DFT results

Crystal; Symmetry; System; Method; Remark; Result
CuPt-ordered GaP0.5As0.5; R3m, No. 160; -; AM05; without LO-TO splitting; highest zone-center phonon frequency 352 cm⁻¹
SnZrO3; Pm-3m, No. 221; at a pressure of 5 GPa; PET-MAD-S 1.6 (machine-learned potential); -; volume 14 Å³ per atom